DFT-PBE gives a freestanding sheet of tetragonal Pd₅AlI₂ (space group No. 139) (2L) a density of states within about 0.2 eV of the Fermi energy of 0.433 states/eV per atom.
DFT (LDA) predicts that the (001) surface of C54 TiGe2 (space group Fddd) (13.1 Å film) has a density of states within about 0.2 eV of the Fermi energy of 0.719 states/eV per atom.